Calculated properties

- ordered Mg0.8Hg0.2O in Immm: GGA-PBE formation energy from the elements -2.07 eV per atom
- In3Ga2AlN6 in Cm: PET-OMAD-S (machine-learned potential) formation energy from the elements -0.41 eV per atom
- HfVO4 in I-4m2: GGA-PBEsol formation energy from the elements -2.85 eV per atom
- Ag2CoBi in Fm-3m: r²SCAN formation energy from the elements 0.47 eV per atom
- Sn3S2Se4 in Cm: PET-OMat-S+D3(BJ) (machine-learned potential) formation energy from the elements -0.43 eV per atom
- MgGeO2 in Pm: GGA-PBE formation energy from the elements -1.79 eV per atom
- Hg6S3Se2Te in Cm: GGA-PBEsol formation energy from the elements -0.16 eV per atom
- ordered Mg0.25Zn0.75O in Pmm2: MACE-MPA-0 (machine-learned potential) formation energy from the elements -1.87 eV per atom
- ZrSnS4, isolated sheet: RPBE (remark: doubtful: it includes the strain energy of another functional's geometry) formation energy from the elements -0.85 eV per atom
- Sn2SiGe3 in Cm: revPBE (remark: doubtful: it includes the strain energy of another functional's geometry) formation energy from the elements 0.07 eV per atom
- In2PSb in P3m1: GGA-PBEsol formation energy from the elements -0.09 eV per atom
- In4PAs2Sb in Cm: GGA-PBEsol formation energy from the elements -0.14 eV per atom
- ordered Sn0.25Si0.75C in Amm2: GGA-PBE formation energy from the elements 0.10 eV per atom
- Ni2CuSn in Amm2: GGA-PBEsol formation energy from the elements -0.17 eV per atom
- CeB6 in Pm-3m: MACE-MPA-0 (machine-learned potential) formation energy from the elements -0.53 eV per atom; vs lab value: formation enthalpy = -351.46 kJ/mol (298 K)
- Mn6SnGeC2 in P4/mmm: SCAN (remark: doubtful: it includes the strain energy of another functional's geometry) formation energy from the elements 0.07 eV per atom
- RuCo3Si8 in Cmmm: r²SCAN (remark: doubtful: it includes the strain energy of another functional's geometry) formation energy from the elements -0.36 eV per atom
- ZrSiC2 in R3m: r²SCAN formation energy from the elements -0.11 eV per atom
- SnGe2SiO8 in P3: GGA-PBEsol (remark: doubtful: it includes the strain energy of another functional's geometry) formation energy from the elements -1.85 eV per atom
- Mn2SnTiO6 in R3: GGA-PBE formation energy from the elements -1.90 eV per atom
- CsAu3NI in P3m1: GGA-PBEsol (remark: doubtful) formation energy from the elements 0.08 eV per atom
- ordered Zr0.5Ti0.5N in P4/mmm: PW91 (remark: doubtful: it includes the strain energy of another functional's geometry) formation energy from the elements -1.70 eV per atom
- B2NSb in P3m1: rev-vdW-DF2 formation energy from the elements 0.73 eV per atom
- Sr2AlTaO6 in P4/mmm: GGA-PBEsol formation energy from the elements -3.15 eV per atom